Within DFT (PBEsol), Ge1 Mo1 N4 Na2 [I-4, #82] is found to have a c13 of 61.63 GPa, a c33 of 96.51 GPa, a c44 of 52.03 GPa, a Poisson's ratio ν_H in the Hill approximation of 0.278, a longitudinal sound speed in the polycrystalline material of 5.715 km s⁻¹ and a transverse sound velocity v_t of the polycrystalline aggregate of 3.171 km s⁻¹.
Ni3 Pt2 [I4/mmm, #139] was studied in DFT (r2SCAN), where its c13 equals 192.2 GPa, its c33 equals 262.5 GPa, its c44 equals 137.6 GPa, its maximum local spin moment equals 0.934 μ_B, its Poisson's ratio ν_H in the Hill approximation equals 0.319 and its longitudinal sound speed in the polycrystalline material equals 4.880 km s⁻¹.
Within HSE12s, MgAg2TiSe4 [I-4] is found to have a c13 of 42.51 GPa, a c33 of 57.04 GPa, a c44 of 14.73 GPa, a Poisson's ratio ν_H in the Hill approximation of 0.384, a longitudinal sound speed in the polycrystalline material of 3.673 km s⁻¹ and a transverse sound velocity v_t of the polycrystalline aggregate of 1.592 km s⁻¹.
Within DFT (PBEsol), Cu3 Fe1 Hf4 [P4/mmm, #123] is found to have a c13 of 130.2 GPa, a c33 of 185.6 GPa, a c44 of 51.83 GPa, a maximum local spin moment of 0.695 μ_B, a Poisson's ratio ν_H in the Hill approximation of 0.371 and a longitudinal sound speed in the polycrystalline material of 4.039 km s⁻¹.
Ag2 Lu1 [P6/mmm, #191] was studied in DFT (PBEsol), where its c13 equals 50.36 GPa, its c33 equals 92.73 GPa, its c44 equals 24.34 GPa, its Poisson's ratio ν_H in the Hill approximation equals 0.364, its longitudinal sound speed in the polycrystalline material equals 3.307 km s⁻¹ and its transverse sound velocity v_t of the polycrystalline aggregate equals 1.530 km s⁻¹.
COSe [R3m] was studied in HSE06+D3, where its c13 equals 0.64 GPa, its c33 equals 21.44 GPa, its c44 equals 1.51 GPa and its Poisson's ratio ν_H in the Hill approximation equals 0.253.
Within DFT (r2SCAN), Lu6 O12 Te1 [R-3, #148] (using the Bi6TeO12 cell parameters) is found to have a c13 of 47.27 GPa, a c33 of 189.4 GPa, a c44 of 68.03 GPa, a Poisson's ratio ν_H in the Hill approximation of 0.198, a longitudinal sound speed in the polycrystalline material of 4.027 km s⁻¹ and a transverse sound velocity v_t of the polycrystalline aggregate of 2.472 km s⁻¹.
Within DFT (r2SCAN), Ag1 Se2 Y1 [P-421m, #113] is found to have a c13 of 43.49 GPa, a c33 of 82.17 GPa, a c44 of 29.01 GPa, a Poisson's ratio ν_H in the Hill approximation of 0.294, a longitudinal sound speed in the polycrystalline material of 4.017 km s⁻¹ and a transverse sound velocity v_t of the polycrystalline aggregate of 2.171 km s⁻¹.
Ba1 O2 Pb1 [P4/mmm, #123] was studied in DFT (LDA), where its c13 equals 57.31 GPa, its c33 equals 190.2 GPa, its c44 equals 34.43 GPa, its Poisson's ratio ν_H in the Hill approximation equals 0.311, its longitudinal sound speed in the polycrystalline material equals 4.269 km s⁻¹ and its transverse sound velocity v_t of the polycrystalline aggregate equals 2.236 km s⁻¹.
Au2NiSn [P4/mmm] was studied in GAM, where its c13 equals 81.63 GPa, its c33 equals 136.1 GPa, its c44 equals 54.49 GPa, its Poisson's ratio ν_H in the Hill approximation equals 0.340, its longitudinal sound speed in the polycrystalline material equals 3.359 km s⁻¹ and its transverse sound velocity v_t of the polycrystalline aggregate equals 1.656 km s⁻¹.
Within DFT (r2SCAN), Al6 Si5 [R-3c, #167] is found to have a c13 of 43.54 GPa, a c33 of 178.8 GPa, a c44 of 45.02 GPa, a Poisson's ratio ν_H in the Hill approximation of 0.244, a longitudinal sound speed in the polycrystalline material of 7.932 km s⁻¹ and a transverse sound velocity v_t of the polycrystalline aggregate of 4.615 km s⁻¹.
Au1 Cu2 Li1 [I-4m2, #119] was studied in DFT (PBEsol), where its c13 equals 98.67 GPa, its c33 equals 144.4 GPa, its c44 equals 61.62 GPa, its Poisson's ratio ν_H in the Hill approximation equals 0.335, its longitudinal sound speed in the polycrystalline material equals 4.080 km s⁻¹ and its transverse sound velocity v_t of the polycrystalline aggregate equals 2.033 km s⁻¹.
ordered LiTaSe1.5S0.5 [P3m1, #156] was studied in DFT (PBEsol), where its c13 equals 42.00 GPa, its c33 equals 119.0 GPa, its c44 equals 48.68 GPa, its Poisson's ratio ν_H in the Hill approximation equals 0.219, its longitudinal sound speed in the polycrystalline material equals 4.440 km s⁻¹ and its transverse sound velocity v_t of the polycrystalline aggregate equals 2.664 km s⁻¹.
Au3TaS3Te [R3m] was studied in DFT (PBEsol), where its c13 equals 27.59 GPa, its c33 equals 48.58 GPa, its c44 equals 24.01 GPa, its Poisson's ratio ν_H in the Hill approximation equals 0.276, its longitudinal sound speed in the polycrystalline material equals 2.859 km s⁻¹ and its transverse sound velocity v_t of the polycrystalline aggregate equals 1.590 km s⁻¹.
Within PBEsol+D3, As2 Te1 Zn1 [R3m, #160] is found to have a c13 of 37.48 GPa, a c33 of 110.0 GPa, a c44 of 20.04 GPa and a Poisson's ratio ν_H in the Hill approximation of 0.326.
Bi1 La1 Sb1 Y1 [R3m, #160] was studied in DFT (PBEsol), where its c13 equals 46.15 GPa, its c33 equals 83.23 GPa, its c44 equals 49.13 GPa, its Poisson's ratio ν_H in the Hill approximation equals 0.272, its longitudinal sound speed in the polycrystalline material equals 3.719 km s⁻¹ and its transverse sound velocity v_t of the polycrystalline aggregate equals 2.080 km s⁻¹.
Al2 Co8 Mo1 Ta1 [P3m1, #156] was studied in DFT (PBEsol), where its c13 equals 152.2 GPa, its c33 equals 406.6 GPa, its c44 equals 64.80 GPa, its maximum local spin moment equals 0.737 μ_B, its Poisson's ratio ν_H in the Hill approximation equals 0.327 and its longitudinal sound speed in the polycrystalline material equals 6.220 km s⁻¹.
Pd1 Ta1 [P4/nmm, #129] was studied in LDA+SOC, where its c13 equals 188.8 GPa, its c33 equals 332.4 GPa, its c44 equals 126.0 GPa and its Poisson's ratio ν_H in the Hill approximation equals 0.368.
Within DFT (PBEsol), Li5 P1 Te1 [P4/mmm, #123] is found to have a c13 of 23.13 GPa, a c33 of 62.22 GPa, a c44 of 44.67 GPa, a Poisson's ratio ν_H in the Hill approximation of 0.173, a longitudinal sound speed in the polycrystalline material of 5.242 km s⁻¹ and a transverse sound velocity v_t of the polycrystalline aggregate of 3.296 km s⁻¹.
Cs2 I6 Mo1 [P-3m1, #164] was studied in DFT (PBEsol), where its c13 equals 4.01 GPa, its c33 equals 21.22 GPa, its c44 equals 2.22 GPa, its maximum local spin moment equals 1.532 μ_B, its Poisson's ratio ν_H in the Hill approximation equals 0.320 and its longitudinal sound speed in the polycrystalline material equals 1.878 km s⁻¹.
As2 Ba5 O1 Te1 [P4/mmm, #123] was studied in DFT (PBEsol), where its c13 equals 18.32 GPa, its c33 equals 66.56 GPa, its c44 equals 15.25 GPa, its Poisson's ratio ν_H in the Hill approximation equals 0.265, its longitudinal sound speed in the polycrystalline material equals 3.547 km s⁻¹ and its transverse sound velocity v_t of the polycrystalline aggregate equals 2.006 km s⁻¹.
ordered AlP0.5As0.5 [P4/mmm, #123] was studied in DFT (PBEsol), where its c13 equals 50.03 GPa, its c33 equals 195.5 GPa, its c44 equals 35.77 GPa, its Poisson's ratio ν_H in the Hill approximation equals 0.287, its longitudinal sound speed in the polycrystalline material equals 6.498 km s⁻¹ and its transverse sound velocity v_t of the polycrystalline aggregate equals 3.553 km s⁻¹.
Within DFT (PBEsol), Ag1 Cu2 [I4/mmm, #139] (using the Pd2Ag cell parameters) is found to have a c13 of 44.30 GPa, a c33 of 71.82 GPa, a c44 of 28.81 GPa, a Poisson's ratio ν_H in the Hill approximation of 0.319, a longitudinal sound speed in the polycrystalline material of 3.321 km s⁻¹ and a transverse sound velocity v_t of the polycrystalline aggregate of 1.713 km s⁻¹.
FeCo7 [P-6m2] was studied in DFT (PBEsol), where its c13 equals 125.3 GPa, its c33 equals 432.8 GPa, its c44 equals 95.42 GPa, its maximum local spin moment equals 2.391 μ_B, its Poisson's ratio ν_H in the Hill approximation equals 0.305 and its longitudinal sound speed in the polycrystalline material equals 6.356 km s⁻¹.
Within DFT (PBEsol), Fe6 Ir1 Si1 [R-3m, #166] (using the Fe6IrGa cell parameters) is found to have a c13 of 109.0 GPa, a c33 of 370.3 GPa, a c44 of 61.74 GPa, a maximum local spin moment of 2.519 μ_B, a Poisson's ratio ν_H in the Hill approximation of 0.333 and a longitudinal sound speed in the polycrystalline material of 5.387 km s⁻¹.
Ni1 Os2 W1 [P4/mmm, #123] (using the WFe2Ni cell parameters) was studied in DFT (PBEsol), where its c13 equals 583.7 GPa, its c33 equals 933.2 GPa, its c44 equals 394.0 GPa, its maximum local spin moment equals 0.000 μ_B, its Poisson's ratio ν_H in the Hill approximation equals 0.309 and its longitudinal sound speed in the polycrystalline material equals 6.994 km s⁻¹.
Rh4Co2In2BC [I4/mmm] was studied in DFT (PBEsol), where its c13 equals 135.6 GPa, its c33 equals 375.8 GPa, its c44 equals 84.95 GPa, its maximum local spin moment equals 0.391 μ_B, its Poisson's ratio ν_H in the Hill approximation equals 0.310 and its longitudinal sound speed in the polycrystalline material equals 5.897 km s⁻¹.
Within DFT (PBEsol), Cs2TeCl4Br2 [I4/mmm] is found to have a c13 of 8.05 GPa, a c33 of 16.69 GPa, a c44 of 7.40 GPa, a Poisson's ratio ν_H in the Hill approximation of 0.264, a longitudinal sound speed in the polycrystalline material of 2.235 km s⁻¹ and a transverse sound velocity v_t of the polycrystalline aggregate of 1.266 km s⁻¹.
Within DFT (r2SCAN), Hf1 Po1 [P63/mmc, #194] is found to have a c13 of 57.83 GPa, a c33 of 173.4 GPa, a c44 of 69.17 GPa, a Poisson's ratio ν_H in the Hill approximation of 0.227, a longitudinal sound speed in the polycrystalline material of 3.613 km s⁻¹ and a transverse sound velocity v_t of the polycrystalline aggregate of 2.146 km s⁻¹.
Cu2NiSn [P4/mmm] was studied in optB88-vdW, where its c13 equals 105.0 GPa, its c33 equals 173.7 GPa, its c44 equals 52.63 GPa, its Poisson's ratio ν_H in the Hill approximation equals 0.357, its longitudinal sound speed in the polycrystalline material equals 4.570 km s⁻¹ and its transverse sound velocity v_t of the polycrystalline aggregate equals 2.156 km s⁻¹.
Cl2 Mg2 Te1 [P-3m1, #164] was studied in r2SCAN+D3(BJ), where its c13 equals 13.71 GPa, its c33 equals 34.72 GPa, its c44 equals 11.96 GPa, its Poisson's ratio ν_H in the Hill approximation equals 0.245, its longitudinal sound speed in the polycrystalline material equals 4.007 km s⁻¹ and its transverse sound velocity v_t of the polycrystalline aggregate equals 2.329 km s⁻¹.
Within DFT (PBEsol), Ca1 Ga1 Zn2 [R-3m, #166] (using the CaCu2Ga cell parameters) is found to have a c13 of 45.53 GPa, a c33 of 67.47 GPa, a c44 of 28.45 GPa, a Poisson's ratio ν_H in the Hill approximation of 0.315, a longitudinal sound speed in the polycrystalline material of 4.427 km s⁻¹ and a transverse sound velocity v_t of the polycrystalline aggregate of 2.299 km s⁻¹.